DFT results

Ce_Ga in hexagonal GaN (q = +1, defect density 1×10²⁰ cm⁻³, without phonon-carrier scattering, orientational average) was studied in r2SCAN + T-matrix and Boltzmann transport (remark: this method missed its lab check on dopants that give free carriers; the defect's scattering is probably a little low), where its lattice thermal conductivity at 300 K (with only the defect's force-constant change) equals 103 W/(m K). As on Al's site in wurtzite AlN [P63mc] (charge -1, 1 unpaired electron, no free-carrier scattering, averaged over directions) was studied in PBEsol (partly with r2SCAN force constants) + T-matrix and Boltzmann transport (remark: the same calculation in r2SCAN missed its lab check on dopants that give free carriers; the defect's scattering is probably a little low; leaves out scattering by the defect's spin or reorientation; rough, as it's largely extrapolated to long waves; from a small supercell, whose images affect the defect strongly), where its lattice thermal conductivity at 300 K (1e21 defects/cm³) equals 28.5 W/(m K).